{"formula": "MgCaP", "sg": "I4/mmm, #139", "case": "neutral vacant phosphorus site (VP), supercell size: 30 atoms, reference: pure elements", "xc": "DFT (LDA)", "remark": "doubtful: it includes the strain energy of another functional's geometry", "formation energy [eV]": 3.22}
{"formula": "InZnBa (010)", "sg": "C2/m, #12", "case": "slab thickness = 7.5 Å", "xc": "DFT-PBEsol", "surface energy [J/m2]": 0.65}
{"formula": "PbYbLi (11-20)", "sg": "P-6m2, #187", "case": "slab thickness = 9.7 Å", "xc": "SOGGA", "remark": "4f levels left out", "theoretical band gap [eV]": 0.00}
{"formula": "Bi3SeS3 (010)", "sg": "P21/m, #11", "case": "slab thickness = 3.8 Å", "xc": "HSEsol", "remark": "doubtful: it includes the strain energy of another functional's geometry", "surface energy [J/m2]": 0.21}
{"formula": "LiCsTeCl6", "sg": "P312, #149", "xc": "DFT-PBEsol", "static dielectric constant": 8.4}
{"formula": "Co9Se8", "sg": "I4/mmm, #139", "case": "neutral vacant cobalt site (VCo) (7-fold site), 34-atom host supercell, Se-rich regime", "xc": "rev-vdW-DF2", "remark": "doubtful: it includes the strain energy of another functional's geometry", "formation energy [eV]": -0.13}
{"formula": "Sn2Ge5C", "sg": "Pm, #6", "case": "neutral native tin interstitial (Sn_i), supercell size: 32 atoms, reference: pure elements", "xc": "PET-MAD-S 1.6 (machine-learned potential)", "formation energy [eV]": 2.89}
{"formula": "Bi2O2BrI", "case": "2D form", "xc": "DFT (LDA)", "remark": "doubtful", "ionization potential [eV]": 6.65}
{"formula": "InZnHf2 (110)", "sg": "P4/mmm, #123", "case": "slab thickness = 8.5 Å", "xc": "r²SCAN+SOC", "work function [eV]": 3.98}
{"formula": "ZnPS3", "sg": "R-3, #148", "case": "2D form, 1L nanosheet", "xc": "HSE06+D3", "theoretical smallest direct gap [eV]": 3.765}
{"formula": "TaHfC2", "sg": "R-3m, #166", "case": "titanium-on-hafnium substitution (TiHf), 1/7 substitution", "xc": "DFT-PBEsol", "substitution energy [eV]": 0.30}
{"formula": "Mg3BN3", "sg": "P4/mmm, #123", "xc": "DFT (r2SCAN)", "median energy of the optical transitions [eV]": 7.822}
{"formula": "Zn11CoMg", "sg": "P-1, #2", "case": "neutral vacant zinc site (VZn) (next to 2 Co and 8 Zn), simulation box of 26 atoms", "xc": "DFT (r2SCAN)", "mean outward shift of the defect site's first shell of neighbours [Å]": -0.108, "largest shift of a host atom [Å]": 0.183}
{"formula": "InAlHf6P2", "sg": "Amm2, #38", "xc": "DFT (r2SCAN)", "density [g/cm³]": 10.47, "mean distance to the nearest neighbour [Å]": 2.575, "lattice constant a [Å]": 9.616, "lattice constant b [Å]": 3.577, "lattice constant c [Å]": 11.75, "mean distance from Al to its 8 nearest neighbours [Å]": 2.905}
{"formula": "V3S4", "sg": "C2/m, #12", "xc": "SOGGA", "remark": "not the ground state", "magnetic moment [μB/atom]": 0.28}
{"formula": "MgPt2Si2", "sg": "C2/m", "xc": "WC", "density of states within about 0.2 eV of the Fermi level [states/eV per atom]": 0.274}